Simulation summary

1. orthorhombic SrThOs4B4 (F222), gap: HSE06: an index that was given by hand (remark: with an index that was given by hand) reticle-induced offset in best focus between two pitches 5.5 nm, film thickness required to reach an optical density of 3 at 193 nm 54 nm, contrast for dense lines and spaces on the mask 96.7 %, film refractive index at 193 nm 2.04, imaginary part of the film's refractive index at 193 nm 1.94
2. rhombohedral BeAlON (R3m), temperature: 300, grain: 20: Boltzmann equation in PET-MAD, on a structure that the potential relaxed and DFT didn't ratio of coherences' conductivity κC to total lattice thermal conductivity at room temperature (Boltzmann equation, machine-learned force field) 4.49 %, fraction of the scattering of heat-carrying phonons arising from four-phonon (4ph) processes at room temperature in a Boltzmann transport calculation with a machine learning interatomic potential (MLIP) 16.0 %, phonon mean free path at 50% cumulative lattice thermal conductivity at room temperature (BTE, machine-learning potential) 17.4 nm, aa component of the lattice thermal conductivity tensor at room temperature (phonon Boltzmann equation, ML interatomic potential) 10.09 W m-1 K-1, κL along b at room temperature (BTE, MLIP) 10.09 W m-1 K-1, lattice thermal conductivity along the c axis at room temperature (BTE, MLIP) 16.72 W m-1 K-1